{"formula": "bare α-quartz SiO₂(0001), closed by siloxane bridges", "case": "band of the rock of CH3 bonded to C (mixed with the rock of CH2 bonded to C and N; the lower in wavenumber of 2 such; 2 modes per cell) at the reacting site after the step Hf(NEtMe)4 → Hf(NEtMe)3* + NEtMe*, simulation cell of 1.4 nm²", "xc": "r²SCAN+rVV10", "remark": "such values missed their lab check in r2SCAN+rVV10; the product may have lower forms", "harmonic wavenumber of the band's lowest mode [cm-1]": 794, "harmonic wavenumber of the band's highest mode [cm-1]": 800}